First-principles data

When the rhombohedral Ta2Nb5 (10-11) surface [#166] (slab thickness = 7.9 Å) is calculated with r²SCAN, the work function φ is 3.8 eV.